First-principles data

[rev-vdW-DF2] a bilayer of α-In2Se3-type In2S3 (fourfold side down) in AbBcA CaAbC stacking, sites lettered from the bottom, anions in capitals (remark: not checked against measurements; rough, as the gap is nearly or fully closed; a layer's own planes slip at some shifts, so it may keep its form only by symmetry; sensitive to the choice of valence shells): energy relative to AbBcA BcCaB stacking = 5 meV per unit cell, vdW gap d_vdW (atomic plane to atomic plane) = 2.988 angstrom
[HSE06-D3(BJ) on r²SCAN+rVV10 geometries] bilayer of α-In2Se3-type Ga2Se3 (fourfold side down) in AbBcA AbBcA stacking, site order: bottom to top, uppercase = anion (remark: not checked against measurements; sensitive to the layer spacing, which this method didn't relax): energy relative to AbBcA BcCaB stacking = 126.31 meV per unit cell
[r²SCAN+rVV10] bilayer of α-In2Se3-type Ga2S3 (fourfold side down) in AbBcA CaAbC stacking, site order: bottom to top, uppercase = anion (remark: not checked against measurements): energy relative to AbBcA BcCaB stacking = 0.66 meV per unit cell, Δφ (electrostatic potential in vacuum, above minus below) = -3158.7 mV, electron transfer between the layers (positive when the upper layer gains electrons) = -1.12 ×10¹² cm⁻²
[DFT-LDA] bilayer of α-In2Se3 (fourfold side down) in AbBcA CaAbC stacking, site order: bottom to top, uppercase = anion (remark: not checked against measurements; rough, as the gap is nearly or fully closed; a layer's own planes slip at some shifts, so it may keep its form only by symmetry): energy relative to AbBcA BcCaB stacking = 13.58 meV per unit cell, vdW gap d_vdW (atomic plane to atomic plane) = 2.919 angstrom, Δφ (electrostatic potential in vacuum, above minus below) = -2073.7 mV, interlayer shear phonon frequency with the layers treated as rigid = 11.9 1/cm, rigid-layer breathing mode frequency = 23.6 1/cm